Within r²SCAN, marcasite-type NiSb₂ (under biaxial strain of -0.8% in the (010) plane) is found to have a N(E) within ~0.2 eV of EF of 0.385 states/eV per atom, an E(ε) − E(0) of 1.689 meV/atom and an average in-plane stress (tensile positive) of -1.641 GPa.